First-principles data

We ran HSE06 on vanadium (V, which isn't a vacancy) on Hf's site in monoclinic HfO2 (space group P21/c) (charge 0, spin 1/2, about C1 symmetry, nucleus: O with 1 V at 1.84 Å and 2 Hf at 2.14 to 2.18 Å, 1.84 Å from the atom with the most spin) and found that its local p-channel spin population (PAW-sphere projection) is -0.022 electrons.
When AlCl₃(ads) → AlCl₂(ads) + Cl(ads) on the Co(0001) surface is calculated with rev-vdW-DF2 (remark: it probably has a faster way to split; an earlier saddle may be higher; a reactant or product has no intact minimum), the Al-Cl separation at the saddle point for the dissociating bond is 3.60 angstrom, the imaginary frequency of the transition state (magnitude, rigid slab) is 86 cm-1 and the net Bader charge of the adsorbate at the transition state is -0.08 e.
When one H2O molecule in vitreous Y₂Si₂O₇ (solute at rest in its lowest-energy site in one amorphous cell, centred 2.35 Å from the nearest atom of the solute-free host, minimum solute–host separation r(H–O) = 1.63 Å) is calculated with r²SCAN+rVV10 (remark: a learned potential made the glass; for the intact gas, which may also react with the glass), the total Bader charge of the molecule is -0.06 e, the longest molecular bond length is 1.013 angstrom, the maximum host-atom displacement is 0.27 angstrom and the glass deformation energy E_def is 0.93 eV.
We ran rev-vdW-DF2 with HSE06 band edges on sodium on the bismuth site (NaBi) in Aurivillius-phase strontium bismuth tantalate (space group #36) (Δμi = 0 for all elements, relative to the elemental phases) (remark: not checked against measurements) and found that its midgap formation energy is 0.55 eV and its favoured charge state with the Fermi energy at the middle of the band gap is -2 e.
We ran HSE06 on interstitial F near the interface of amorphous Al2O3 on amorphous InGaZn4O7 (0.1 Å into the amorphous Al2O3 from interface 1, bonded to 1 Al + 1 Zn at charge +1, bonded to 2 Al at charge -1) (remark: one site in one model; the glass itself may hold the carrier; includes a wider rearrangement of the stack; involves a charge at which the stack's own anions bond to each other; the defect moves or rebonds away from this site; not converged with the cell's size; this method missed its lab check; includes rebonding) and found that its ΔQ (+1/-1) is 12.5 amu^½ Å.
We ran RPBE on rescaled r²SCAN geometries on a freestanding 2.9-nm-thick (100)-oriented thin film of tantalum carbide (TaC) (space group #225) (conduction along [001] at 300 K, 13 atomic planes thick) (remark: not checked against measurements) and found that its G_ball/W is 33.9 G₀/nm, its Sharvin conductance per unit cross section GSh/A is 0.898 ×10¹⁵ S/m², its ballistic conductance per area normalized to the bulk value is 0.967 and its ratio of electrical conductivity to that of the bulk for a common constant relaxation time is 0.885.
We ran r2SCAN on a free-standing [21̄1̄0] nanowire (d = 0.58 nm) of Pd₂Al₃ (space group #164) (7 atoms/cell, cell formula Al₄Pd₃, 300 K, I ∥ wire axis) (remark: not checked against measurements) and found that its ballistic Landauer conductance is 3.76 G₀, its Sharvin conductance per unit cross section GSh/A is 1.10 ×10¹⁵ S/m², its ballistic conductance per area normalized to the bulk value is 2.05 and its ratio of electrical conductivity to that of the bulk for a common constant relaxation time is 1.42.
When a vacancy of Sn beside an adatom of H in free-standing monolayer 1T-SnS2 is calculated with HSE06 (remark: not checked against measurements), the pair binding energy for neutral pair from neutral constituents (positive if bound) is 1.52 eV.